Simulation summary

* rhombohedral HBO2 (No. 146), wavelength: 1064: crystal optics for second-harmonic generation (r2SCAN's bands, shifted to HSE06's gap) optical birefringence at 1064 nm 0.024, shortest phase-matched second-harmonic wavelength 288 nm